DFT results

Cs2CdF4 [I4/mmm], (001) surface, 14.9 Å film / MACE-MPA-0+D3(BJ) (machine-learned potential) / surface energy 0.28 J/m²
rutile vanadium dioxide, (0 0 1) slab, 7.0 Å film / PET-OMat-S (machine-learned potential) / surface energy 1.52 J/m²
In₂NSb [R3m], (112̄0) slab, 7.8 Å film / DFT-PBEsol / surface energy 0.25 J/m²
GeSiO4 [Cmmm], (010) surface, 9.2 Å film / DFT-PBEsol / surface energy 1.24 J/m²
Hf₂ZrC₃ [P3̄m1], (101̄0) slab, 11.3 Å film / r2SCAN+SOC (remark: doubtful: it includes the strain energy of another functional's geometry) / surface energy 4.22 J/m²
ordered MgS₀.₆Se₀.₄ [Cm], (0 1 0) slab, 6.1 Å film / DFT-PBE (remark: doubtful: it includes the strain energy of another functional's geometry) / surface energy 0.54 J/m²
Au3In [Pmmn], (100) surface, 9.4 Å film / PBE+D3(BJ) (remark: doubtful: it includes the strain energy of another functional's geometry) / surface energy 1.35 J/m²
gamma-triphosphorus pentanitride, (1 0 0) slab, 6.5 Å film / LAK (remark: doubtful: it includes the strain energy of another functional's geometry) / surface energy 3.80 J/m²
NiCu [P4/nmm], (110) surface, 5.3 Å film / MACE-MPA-0 (machine-learned potential) / surface energy 1.90 J/m²
RuCoSi2 [P4/mmm], (110) surface, 4.1 Å film / DFT-PBE / surface energy 1.38 J/m²
In₂AlSb₂As [Imm2], (0 1 0) slab, 19.9 Å film / DFT (r2SCAN) (remark: doubtful: it includes the strain energy of another functional's geometry) / surface energy 0.47 J/m²
FeB-type TiSi [Pnma], (100) surface, 12.9 Å film / DFT-PBEsol / surface energy 2.62 J/m²